DFT results

In3AlAs4 [P-43m], Pd atom occupying an In lattice site (Pd_In), an ordered alloy
functional: HSE06 hybrid DFT
remark: a charge may not be stable
most positive thermodynamically stable charge state: 1 e

ferroelectric LiNbO3, Sc atom occupying a Li lattice site (Sc_Li)
functional: r2SCAN with HSE06 band edges
remark: a further charge may be stable
most positive thermodynamically stable charge state: 2 e
lower end of the stable charge-state range: 1 e

Ge4Se3S [P-1], Y atom occupying a Ge lattice site (Y_Ge), an ordered alloy, on the 2i site with 1 S + 2 Se neighbours at a mean 2.53 Å
functional: DD-RSH-CAM
remark: a further charge may be stable; this method missed its lab check
most positive thermodynamically stable charge state: 1 e
lower end of the stable charge-state range: 0.00 e

rock-salt PbSe, Al atom occupying a Pb lattice site (Al_Pb)
functional: HSE06 hybrid DFT
remark: this method missed its lab check
most positive thermodynamically stable charge state: 1 e
lower end of the stable charge-state range: 0.00 e